Computed values

* AuSbTe2 (space group P3m1): HSE calculated band gap 0.3 eV